First-principles data

Be4B6O12Se (I-43m, cubic) | DFT-r2SCAN | total magnetic moment per atom 0.00 μ_B/atom
AgHg2AlTe4 (I-42m, tetragonal), temperature: 600, bands: hse06, carriers: electrons, doping: 19 | phonons at Γ and the response to a field (r²SCAN+rVV10) | static permittivity entered in the AMSET transport calculation 17.2 | effective polar-mode energy Epo 10 meV